{"compound": "tetragonal LaRu2In2C", "space_group": "P4/mmm, #123", "method": "r2SCAN+SOC", "electronic DOS in a window of about ±0.2 eV centered on the Fermi energy [states/eV per atom]": 0.546}
{"compound": "V3Mo2", "space_group": "R-3m", "system": "-2.25% uniaxial strain along [0001]", "method": "r2SCAN+SOC", "electronic DOS in a window of about ±0.2 eV centered on the Fermi energy [states/eV per atom]": 0.956, "strain energy per atom [meV/atom]": 3.264, "stress along the uniaxial loading direction (positive for tension) [GPa]": -2.471}
{"compound": "monoclinic Ba4PN", "space_group": "P2/m, #10", "method": "HSE", "electronic DOS in a window of about ±0.2 eV centered on the Fermi energy [states/eV per atom]": 0.422}
{"compound": "hexagonal Y3PtZn3Si2", "space_group": "P-62m, #189", "method": "r²SCAN", "electronic DOS in a window of about ±0.2 eV centered on the Fermi energy [states/eV per atom]": 0.391}
{"compound": "cubic CrAg3S4", "space_group": "P-43m, #215", "method": "TASK", "electronic DOS in a window of about ±0.2 eV centered on the Fermi energy [states/eV per atom]": 0.510, "spin polarisation of the electronic states near the Fermi level [%]": 62.27, "maximum spin magnetic moment on a single atom [μ_B]": 2.305}
{"compound": "tetragonal Zr3In2Al", "space_group": "P4/mmm, #123", "method": "OFR2", "electronic DOS in a window of about ±0.2 eV centered on the Fermi energy [states/eV per atom]": 0.694}
{"compound": "tetragonal BaMgPt2Si", "space_group": "I-4m2, #119", "method": "HSE", "electronic DOS in a window of about ±0.2 eV centered on the Fermi energy [states/eV per atom]": 0.460}
{"compound": "tetragonal Sr2NbO4", "space_group": "I4/mmm, #139", "method": "HSE", "electronic DOS in a window of about ±0.2 eV centered on the Fermi energy [states/eV per atom]": 0.285}
{"compound": "cubic PtSi2", "space_group": "Fm-3m, #225", "method": "r²SCAN", "electronic DOS in a window of about ±0.2 eV centered on the Fermi energy [states/eV per atom]": 0.256, "average vF [10⁵ m/s]": 7.129, "orientationally averaged unscreened plasma frequency [eV]": 5.057, "ρ × λ (directional average) [10⁻¹⁶ Ω m²]": 17.05}
{"compound": "trigonal Zr4Sn2CN", "space_group": "P-3m1, #164", "method": "WC", "electronic DOS in a window of about ±0.2 eV centered on the Fermi energy [states/eV per atom]": 0.400}
{"compound": "tetragonal WCuNi2", "space_group": "I-4m2, #119", "system": "fixed WPtNi2 cell", "method": "r²SCAN", "electronic DOS in a window of about ±0.2 eV centered on the Fermi energy [states/eV per atom]": 0.883, "average vF [10⁵ m/s]": 2.251, "maximum spin magnetic moment on a single atom [μ_B]": 0.000}
{"compound": "B2 NiAl", "space_group": "Pm-3m", "system": "+2% uniaxial strain along [110], other dimensions held", "method": "mBEEF", "electronic DOS in a window of about ±0.2 eV centered on the Fermi energy [states/eV per atom]": 0.401, "average vF [10⁵ m/s]": 7.274, "strain energy per atom [meV/atom]": 5.154, "stress along the uniaxial loading direction (positive for tension) [GPa]": 6.733}
{"compound": "ZrAg2In", "space_group": "P4mm", "method": "DFT-LDA", "electronic DOS in a window of about ±0.2 eV centered on the Fermi energy [states/eV per atom]": 0.611, "average vF [10⁵ m/s]": 4.516}
{"compound": "hexagonal Ba2Zn2SiPb", "space_group": "P-6m2, #187", "method": "r2SCAN+rVV10", "electronic DOS in a window of about ±0.2 eV centered on the Fermi energy [states/eV per atom]": 0.278}
{"compound": "cubic TaNiSi", "space_group": "F-43m, #216", "method": "HISS", "electronic DOS in a window of about ±0.2 eV centered on the Fermi energy [states/eV per atom]": 0.449, "average vF [10⁵ m/s]": 5.694, "G_VRH [GPa]": 90.65, "modulus of elasticity (Hill average) [GPa]": 238.7, "single-crystal elastic constant C11 [GPa]": 327.5, "single-crystal elastic constant C12 [GPa]": 161.3}
{"compound": "SrAu3Ag2", "space_group": "P6/mmm", "method": "AM05", "electronic DOS in a window of about ±0.2 eV centered on the Fermi energy [states/eV per atom]": 0.375}
{"compound": "trigonal In4N3P", "space_group": "P3m1, #156", "method": "r²SCAN", "electronic DOS in a window of about ±0.2 eV centered on the Fermi energy [states/eV per atom]": 0.077}
{"compound": "cubic NdNi4In", "space_group": "F-43m, #216", "method": "LDA+U", "electronic DOS in a window of about ±0.2 eV centered on the Fermi energy [states/eV per atom]": 0.599, "spin polarisation of the electronic states near the Fermi level [%]": 4.15, "maximum spin magnetic moment on a single atom [μ_B]": 2.886}
{"compound": "tetragonal HfPtCu2", "space_group": "P4/mmm, #123", "method": "SCAN", "electronic DOS in a window of about ±0.2 eV centered on the Fermi energy [states/eV per atom]": 0.829}
{"compound": "Pt2AgAu", "space_group": "P2/m", "system": "-1% biaxial strain in the (001) plane", "method": "GGA-PBEsol", "electronic DOS in a window of about ±0.2 eV centered on the Fermi energy [states/eV per atom]": 0.460, "average vF [10⁵ m/s]": 6.703, "strain energy per atom [meV/atom]": 3.522, "mean in-plane stress (negative in compression) [GPa]": -3.956}
{"compound": "orthorhombic YFeAl2", "space_group": "Cmcm, #63", "method": "r²SCAN", "electronic DOS in a window of about ±0.2 eV centered on the Fermi energy [states/eV per atom]": 0.560, "spin polarisation of the electronic states near the Fermi level [%]": -35.28, "maximum spin magnetic moment on a single atom [μ_B]": 2.421}
{"compound": "trigonal GeSiC", "space_group": "P3m1, #156", "system": "P = 9 GPa", "method": "DFT-LDA", "electronic DOS in a window of about ±0.2 eV centered on the Fermi energy [states/eV per atom]": 0.189}
{"compound": "monoclinic Ba2CaTaS6", "space_group": "C2/m, #12", "method": "HSE", "electronic DOS in a window of about ±0.2 eV centered on the Fermi energy [states/eV per atom]": 0.361}
{"compound": "orthorhombic Mo2CuNi", "space_group": "Pmm2, #25", "method": "r2SCAN+SOC", "electronic DOS in a window of about ±0.2 eV centered on the Fermi energy [states/eV per atom]": 0.739, "average vF [10⁵ m/s]": 3.181}